First-principles data

Cu3TiTe2S2 (Cmm2) by r²SCAN → R at λ = 450 nm 33 %, R at λ = 550 nm 33 %, R at λ = 633 nm 24 %, R at λ = 650 nm 22 %
LaAuAl4Ge2 (R-3m) by r²SCAN → R at λ = 450 nm 48 %, R at λ = 550 nm 51 %, R at λ = 633 nm 48 %, R at λ = 650 nm 47 %
Sr2MgZnBi4 (I-4m2) by r2SCAN+rVV10 → R at λ = 450 nm 50 %, R at λ = 550 nm 37 %, R at λ = 633 nm 29 %, R at λ = 650 nm 27 %
Fe5NiRh2 (I4/mmm) by r²SCAN → R at λ = 450 nm 58 %, R at λ = 550 nm 55 %, R at λ = 633 nm 53 %, R at λ = 650 nm 54 %
Ba7Ru4O15Cl2 (R-3m) by r²SCAN → R at λ = 450 nm 16 %, R at λ = 550 nm 14 %, R at λ = 633 nm 11 %, R at λ = 650 nm 11 %
LaPt4Sn (F-43m) by r²SCAN → R at λ = 450 nm 56 %, R at λ = 550 nm 58 %, R at λ = 633 nm 53 %, R at λ = 650 nm 51 %
TaW2Si6 (C222) by r²SCAN → R at λ = 450 nm 51 %, R at λ = 550 nm 52 %, R at λ = 633 nm 52 %, R at λ = 650 nm 51 %
BaCaCuGe3 (Fmmm) by r²SCAN → R at λ = 450 nm 45 %, R at λ = 550 nm 44 %, R at λ = 633 nm 43 %, R at λ = 650 nm 43 %